Computed values

ωB97M-V/SMD//B3LYP-D4 run on the fourth transition state in the aqueous oxidation of the Cd-Te bond of Cd(OH)(H2O)2-TeH (a cluster model of CdTe) by H2O2, 3 further explicit waters, etchant at 1 mol/L, multistep oxidation; at this point: Te-O forms and 2 H transfers finished: Cd-Te Wiberg bond order (bond to the leaving group) = 0.36, intrinsic atomic orbital charge on the central Cd = 1.46 e, intrinsic atomic orbital charge on the leaving Te = 0.61 e
ωB97M-V//ωB97X-D3(BJ) run on gas-phase silylation reaction WO2Cl2 + SiH2Cl2 → WO2(SiHCl2)Cl + HCl (remark: not checked against measurements) finished: reaction enthalpy at 298 K = 118.4 kJ/mol, Gibbs energy of reaction at 100 °C and 1 bar = 123.1 kJ/mol, Gibbs energy of reaction at 200 °C and 1 bar = 125.4 kJ/mol, Gibbs energy of reaction at 300 °C and 1 bar = 127.6 kJ/mol, Gibbs energy of reaction at 400 °C and 1 bar = 129.9 kJ/mol
harmonic transition-state theory on r²SCAN+rVV10//rev-vdW-DF2 run on splitting of Al(CH3)3* into Al(CH3)2* and CH3* on the aluminum-terminated (100) face of RuAl already carrying 13.0 adsorbed fluorine atoms per square nanometer, 1.07 nm² cell (remark: the same calculation in rev-vdW-DF2 missed its lab check on clean surfaces' barriers; the surface itself rearranges; the layer rearranges into a higher form than its reference, and a lower one may exist; any barrier to entering the layer is left out; an earlier saddle may be higher) finished: log10 of the reaction probability per collision from the gas (300 °C, if the layer doesn't block it) = 0.0
DD-r²SCAN run on hafnon (hafnium silicate), Al–vacancy complex (AlSi–VO), in its lowest form at each charge (remark: the pair may not be bound; not checked against measurements) finished: relaxation volume (charge -1, Fermi level at the valence band top) = 0.9 Å³, relaxation volume (charge -1, Fermi level at the conduction band bottom) = -3.0 Å³, slope of the formation energy with tensile biaxial strain in the (001) plane (charge -1, Fermi level at the valence band top) = 23 meV/%, slope of the formation energy with tensile strain under uniaxial stress along [100] (charge -1, Fermi level at the valence band top, minimum over orientations) = -4 meV/%, slope of the formation energy with tensile strain under uniaxial stress along [100] (charge -1, Fermi level at the valence band top, maximum over orientations) = 26 meV/%
r²SCAN molecular dynamics run on hafnium oxide (HfO2), O recoil, monoclinic baddeleyite structure, axes a < b < c, β = 99°, bonded to 3 Hf, 192-atom cell at 0 K, kicked along [-0.48 0.21 1], 46° from pointing at a bonded neighbour, on a line that passes 1.1 Å from the O atom 2.5 Å ahead, one trajectory after a recoil of 88.7 eV finished: number of vacant Hf sites left = 0.00, number of vacant O sites left = 1, number of atoms left out of place (interstitial, shifted or on another element's site) = 2, number of atoms that took a like atom's site = 2, final distance of the struck atom from its site = 4.3 Å
r²SCAN run on wurtzite zinc oxide, S–vacancy complex (SO–VZn), charge -2, Cs symmetry, local vibrational mode: the 3rd highest of 4 found about its light atoms, mainly a stretch of Zn-S, in a phonon gap (remark: its lab check passed, but had no case like this) finished: isotope shift of the harmonic wavenumber (³⁴S in place of ³²S at the defect's S) = -3.4 cm-1
PBEsol on r²SCAN geometries run on titanium nitride (TiN) in Fm-3m, Cd impurity, rich limits set by the pure elements or spontaneous vacancies, ignoring other compounds (remark: not checked against measurements) finished: equilibrium activation energy of diffusion as an interstitial, from its most stable site (Ti-rich) = 9.50 eV, equilibrium activation energy of diffusion as an interstitial, from its most stable site (N-rich) = 12.04 eV
rev-vdW-DF2 run on alpha-cristobalite SiO2 (101) surface carrying 4.9 × 10¹⁴ single silanols/cm², band of the Si-O stretch of OH bonded to Si (mixed with the bend of OH bonded to Si; the lower in wavenumber of 2 such; one mode per cell) at the reacting site after the step O-HfCl2(OH)* + H2O → O-HfCl(OH)2* + HCl (earlier: HfCl4 binds at O-H and loses Cl as HCl, then H2O replaces the grafted group's Cl with OH, releasing HCl), 1.6 nm² cell (remark: the product may have lower forms) finished: mean length of the stretching bonds = 1.628 Å
DD-PBE0 on HSE06 geometries run on monoclinic zirconia in P2_1/c, La–Si complex (LaZr–SiZr), charge 0, spin 1/2, about C1 symmetry, nucleus: Zr with 7 O at 2.06 to 2.28 Å, 2.19 Å from the atom with the most spin (remark: a lower, rearranged state exists; the isotropic part lacks core polarization) finished: axial ⁹¹Zr hyperfine coupling b (A∥ = a + 2b) = -1.44 MHz
r²SCAN+rVV10 run on CH4 adsorbed on bare Si(111), with adatoms and rest atoms (2×2), coverage 0.65 per nm², intact finished: shortest nonbonded distance from adsorbate H to surface Si = 3.38 Å, largest change in C-H bond length on adsorption = 0.003 Å
r²SCAN+rVV10 run on GeSe with an amorphous structure, reaction Ge-Ge + HF → Ge-F + H-Ge of one molecule with one Ge-Ge bond, at one 2.53 Å bond picked as typical, with the attacked Ge bonded to 2 Se and 2 Ge, and the leaving Ge to 2 Se and 2 Ge at angles of 95°, 108° and 139° to the bond (remark: this method missed its lab check on reaction energies; a learned potential made the glass; other bonds change too) finished: reaction energy (from the free gas and the empty glass, negative if favourable) = 0.29 eV
r²SCAN run on amorphous InGaZnO_x (In/Ga/Zn molar ratio 2/1/3), Zn atom (bonded to 4 O; 2.91 Å from the defect) at interstitial H (charge +1; as a hydroxyl; nearest metals In at 2.5 Å, In at 2.7 Å, In at 2.8 Å, Zn at 2.9 Å and Zn at 3.1 Å) (remark: not checked against measurements; a learned potential made the glass; without the cell's charged background, about 0.2 eV higher per unit of positive charge; with the core hole its sign may differ) finished: initial-state Zn 1s binding-energy shift (relative to its element's mean in the defect-free film) = 0.08 eV, initial-state Zn 1s binding-energy shift (relative to the same atom without the defect) = -0.07 eV